Simulation summary

When Li10N3Br in P-6m2, No. 187 is calculated with hybrid DFT (HSE06), the calculated bandgap energy is 2.5 eV.